First-principles data

Al3PtTa2 [P63/mmc]; revTPSS; formation energy -0.62 eV per atom
KLuO2 [P63/mmc], (11-20) surface, 5.0 Å film; r²SCAN+D3(BJ)-ATM; electron affinity 1.25 eV
Sc2Si3 [Fdd2]; optB88-vdW; density of states within about 0.4 eV of the Fermi level 0.399 states/eV per atom
Au2IrSc [P4/mmm], point defect Hf_Sc, 1 in 8; PET-OMat-S (machine-learned potential); substitution energy 0.28 eV
Cu9Pd2Pt [P4/mmm], point defect Vac_Pt⁰, 48-atom cell; PBEsol; density of states within about 0.4 eV of the Fermi level 0.399 states/eV per atom
BaGaAl [P-6m2], (11-20) surface, 4.4 Å film; r2SCAN; electron affinity 2.82 eV
ordered Hf0.5Ti0.5Se2 [Imma], point defect Se_i⁰, 24-atom cell, from the pure elements; PBEsol (remark: doubtful); formation energy 2.87 eV
Fe2CeP2 [I4/mmm], (100) face, 3.8 Å film; r2SCAN; work function 4.63 eV
PtMo2Ti3 [P4/mmm], (110) face, 8.9 Å film; HSE06; calculated band gap 0.00 eV
ordered HfTa0.5Nb1.5N3 [P3m1], point defect Ti_Hf (site 1 of 2), 1 in 8; HSE06; substitution energy -0.26 eV
GaRu5Ti4 [P4/mmm]; PET-OMat-S (machine-learned potential); bulk modulus 203 GPa
B4Si4Ge4As3P [P2]; r2SCAN; energy of mixing from BSiGeAs and BSiGeP in the P-4 structure 3.926 meV/atom
ZnYAsO [R-3m]; HSE06; mean electron effective mass 0.34 electron masses
α-cristobalite BeF2 [P41212], (001) surface, 5.0 Å film; GW (G0W0 from r²SCAN) (remark: doubtful); calculated smallest direct gap 12.84 eV
BaGa2Ge2 [P-3m1], (10-11) surface, 10.0 Å film; PBEsol; surface energy 0.42 J/m²
Mg2PdAu6 [C2/m]; r2SCAN; lattice constant a 12.56 Å; lattice constant b 3.933 Å; lattice constant c 6.554 Å; density 14.49 g/cm³; mean distance to the nearest neighbour 2.791 Å; β of the conventional cell 108.7 °
PdRuLaSi2 [I-4m2], (100) face, 10.3 Å film; vdW-DF2; density of states within about 0.2 eV of the Fermi level 0.523 states/eV per atom
InGeS3 [C2/m], freestanding sheet, 1 layer; PBEsol+D3(BJ); calculated band gap 0.88 eV
SbPS4 [C2221]; LDA; mean electron effective mass 0.57 electron masses
Al2Mn [Fddd]; HSE06; density of states within about 0.4 eV of the Fermi level 0.440 states/eV per atom; spin polarisation near the Fermi level -40.42 %; largest spin moment on one atom 3.444 μB
Nb2Co2GaBi [I-42d], neutral Nb-on-Ga antisite, 24-atom cell; optB88-vdW (remark: doubtful: the moment doesn't fit the electron count, so bands are partly filled on this k-mesh); net spin moment of the cell 1.333 μB; largest spin moment on one atom 0.348 μB
Co5Si3 [P63/mcm], point defect Vac_Co⁰ (15-fold site), 32-atom cell; r2SCAN; density of states within about 0.4 eV of the Fermi level 0.526 states/eV per atom; spin polarisation near the Fermi level -41.64 %; net spin moment of the cell 17.05 μB; largest spin moment on one atom 1.440 μB
RuGeSi [P4/nmm], (001) face, 5.4 Å film; mBEEF (remark: doubtful: it includes the strain energy of another functional's geometry); surface energy 1.26 J/m²
Ni2Fe3Mn [P4mm], (110) face, 4.0 Å film; r2SCAN (remark: doubtful: this method may have relaxed the cell to another structure than the given one); surface energy 2.10 J/m²
Ta4HfC3N [Cm]; PBEsol; density of states within about 0.4 eV of the Fermi level 0.401 states/eV per atom; energy of mixing from HfTa4N4 and HfTa4C4 in the I4/m structure -1.279 meV/atom
Hf2MgS4 [C2/m]; PET-OMat-S (machine-learned potential); bulk modulus 70 GPa
ordered In0.25Ga0.75Se [P2/m], freestanding sheet, 2 layers; HSE06+D3; calculated band gap 2.24 eV
Ru2LaSrSi2 [P4mm], point defect Ru_La⁰, 24-atom cell; HSE03+SOC; density of states within about 0.4 eV of the Fermi level 0.568 states/eV per atom
Mg2CaS3 [P-3m1], (10-10) face, 9.8 Å film; PBEsol; calculated band gap 0.76 eV
Zn2AlNO2 [Cmc21], (100) surface, 9.5 Å film; N12-SX; electron affinity 2.63 eV
AgBS2 [C2/c]; r2SCAN; hole mass (harmonic mean over directions) 0.765 m_e
BiIn2Au3 [Cmcm], (010) face, 3.8 Å film; GAM; work function 3.77 eV